Crystal  Symmetry  Method  Remark  ΔE$_{f}$ [eV per atom]
W2SSe3  P-6m2  LAK  doubtful: it includes the strain energy of another functional's geometry  -0.54
TlBiSSe  C2/m  LDA  doubtful: it includes the strain energy of another functional's geometry  -0.40
B$_{6}$N$_{5}$Sb  Cm  PBE+D3  -  -0.67
hafnium zirconium titanium nitride (HfZr$_{2}$Ti$_{3}$N$_{6}$)  Cm  SCAN  doubtful: it includes the strain energy of another functional's geometry  -1.95
MoAsI  P-6m2  r2SCAN  doubtful: it includes the strain energy of another functional's geometry  0.21
MoCrC2  P-3m1  PBEsol  -  -0.02
Ge2S3Se  Imm2  optB88-vdW  doubtful: it includes the strain energy of another functional's geometry  -0.26
lead aluminum tin oxide (PbAl$_{2}$SnO$_{6}$)  P4/mmm  MACE-MPA-0 (machine-learned potential)  -  -2.01
ordered In$_{0.5}$Ga$_{0.5}$N  P-4m2  PET-MAD-S 1.6 (machine-learned potential)  -  -0.34
manganese cobalt sulfide (MnCoS)  P-43m  BLYP  doubtful: it includes the strain energy of another functional's geometry  0.16
niobium manganese germanide (NbMnGe)  P-62m  PBEsol  -  -0.39
strontium iron vanadium oxide (Sr$_{3}$FeV$_{2}$O$_{9}$)  P-3m1  PBE+U  -  -2.74